Calculated properties

crystal; symmetry; method; bulk modulus [GPa]
K3Mn2HfO6; C2, no. 5; r2SCAN+U; 96